Calculated properties

- CsRbOsF6 in P312, trigonal: DFT-r2SCAN E_form -2.46 eV/atom
- Na3TlPa2Te6 in C2/m, monoclinic: r2SCAN+rVV10 Pa–Te nearest-neighbor distance 2.94 Å, Na–Te nearest-neighbor distance 3.13 Å, Tl–Te nearest-neighbor distance 3.35 Å
- La2NiPd in P21/m, monoclinic: DFT-r2SCAN real part ε1 of the complex permittivity for 633 nm light -2.4, imaginary part of the dielectric function at 633 nm 21
- CaHI2 in C2/m, monoclinic: r2SCAN+rVV10 me* 1.00 m0
- V4GaGeN2 in P-6m2, hexagonal: DFT-r2SCAN calculated band-gap energy 0.00 eV
- Sr2EuBiO6 in R-3, rhombohedral: DFT-r2SCAN Eu local moment 5.92 Bohr magnetons
- Ca3Zn2Bi4 in C2/m, monoclinic: r2SCAN+rVV10 elastic stiffness constant C11 65.3 GPa, elastic stiffness constant C12 22.2 GPa, elastic stiffness constant C13 20.6 GPa, elastic stiffness constant C22 79.4 GPa, elastic stiffness constant C23 41.3 GPa, elastic stiffness constant C33 54.7 GPa
- Sr2PtZn in P21/m, monoclinic: DFT-r2SCAN (remark: metallic, and in good metals electrons carry most of the heat) ratio of bulk to shear moduli (K/G) 2.05, longitudinal sound velocity 3.13 km s⁻¹, sound velocity vT (shear mode) 1.70 km s⁻¹, mean sound speed 1.90 km s⁻¹, Debye temperature TD 185 K, κL,min 0.39 W/mK
- Hf2Ni3Cu4 in C2/m, monoclinic: DFT-r2SCAN Hf 5d electron count per atom (filled states) 3.3, band center ε_5d − EF of occupied Hf states -2.88 eV, Ni 3d electron count per atom (filled states) 8.8, band center ε_3d − EF of occupied Ni states -2.21 eV, Cu 3d electron count per atom (filled states) 9.7, band center ε_3d − EF of occupied Cu states -3.46 eV
- paraelectric SbSI in Pnma, orthorhombic: r2SCAN+rVV10 elastic stiffness constant C44 22.3 GPa, elastic stiffness constant C55 6.1 GPa, elastic stiffness constant C66 9.1 GPa
- Ni13ZnGe8 in P3121: DFT-r2SCAN Ni 3d contribution to N(EF) in states per eV per Ni atom 0.52, Zn 3d contribution to N(EF) in states per eV per Zn atom 0.010, Ge 4s contribution to N(EF) in states per eV per Ge atom 0.050, Ge 4p contribution to N(EF) in states per eV per Ge atom 0.27
- ZrGeTe4 in Cmc21, orthorhombic: r2SCAN+rVV10 shifted to the HSE06 gap n∞ 3.67, ε∞ 13.5, refractive index n (λ = 589 nm) 4.16, optical birefringence (λ → ∞) 0.551, Δn(589 nm) 0.915, threshold energy for direct absorption of 1 per micrometer 1.11 eV
- Ti2Se9 in P-1: r2SCAN+rVV10 calculated min. direct gap 0.82 eV
- Ba3Pd6Sb2As in P-3m1, trigonal: r2SCAN+rVV10 R(450 nm) 36 %, R(550 nm) 38 %, R(633 nm) 44 %, R(650 nm) 45 %
- AgInTiTe3 in P21/m, monoclinic: r2SCAN+rVV10 plasma frequency ωp 0.42 eV, r.m.s. Fermi speed 1.60 ×10⁵ m/s, product of resistivity and mean free path 510 ×10⁻¹⁶ Ω m², ωp,min 0.29 eV, plasma frequency along the direction where it is highest 0.58 eV, ρ0λ along the best axis 296 ×10⁻¹⁶ Ω m²
- CrMnAlC in P-3m1, trigonal: DFT-r2SCAN interband part of Im ε(ω) at a photon energy of 3 eV 17, interband part of Im ε(ω) at a photon energy of 5 eV 14
- TiCuSi2 in I4/mmm, tetragonal: DFT-r2SCAN ħω_p (intraband, unscreened) 4.04 eV, lowest principal unscreened plasma frequency 3.00 eV, energy of the lowest plasmon mode 18.81 eV, opaque-surface solar absorptance α_sol 43 %, visible light transmission (VLT) through a 10 nm film 20 %, spectral extent of optical hyperbolicity 0.00 eV
- Sr4Rh9Ga5 in R-3m, rhombohedral: DFT-r2SCAN V/N 18.1 Å³/atom
- TlCo2SbCl8 in C2/m, monoclinic: r2SCAN+U+rVV10 shifted to the HSE06 gap RI at 589 nm (vibration direction 28° from a) 2.02, n (E ∥ b, λ = 589 nm) 2.02, index of refraction at 589 nm for light polarized 19° from the c-axis 2.08
- VMn3Rh4 in Pmmm: r2SCAN + spin-orbit coupling vanadium orbital moment m_orb for S ∥ a 0.004 Bohr magnetons, V orbital moment for magnetization along the b axis 0.007 Bohr magnetons
- KMnBr2F in P4/mmm, tetragonal: r2SCAN+U+rVV10 electron effective mass in the ab plane 0.32 m0, effective electron mass in the c direction 0.58 m0
- CaCu2S2 in Pnma: DFT-r2SCAN electron effective mass along the b axis 0.22 m0, effective electron mass in the a direction 0.48 m0, effective electron mass in the c direction 0.52 m0
- Cs2PdCl2F4 in I4/mmm, tetragonal: DFT-r2SCAN V/N 22.7 Å³/atom
- Ba2Co9O14 in R-3: r2SCAN+U opposite-spin valence band edge below the VBM 0.10 eV, energy of the other spin channel's band edge above the conduction band minimum 0.12 eV